First-principles data

[transition-state theory on r²SCAN+rVV10] clean Ru(0001) surface, reaction HfCp(NMe2)3 → Hf(C5H5)(NMe2)2* + NMe2* (HfCp(NMe2)3 = (cyclopentadienyl)tris(dimethylamido)hafnium) at a full inhibitor layer of benzaldehyde (bound by benzaldehyde → C7H5O* + ½ H2; 2.5 per nm²), less one molecule per cell,, 1.57 nm² slab cell, gas phase at 10 Pa (remark: not checked against measurements; the product can fall back, so it assumes a further step that takes 1 s; with estimated vibrations): log10 of the site-normalised net rate (s⁻¹) at 150 °C, parallel reactions not considered = -21.3, log10 of the site-normalised net rate (s⁻¹) at 250 °C, parallel reactions not considered = -21.2, log10 of the site-normalised net rate (s⁻¹) at 350 °C, parallel reactions not considered = -21.0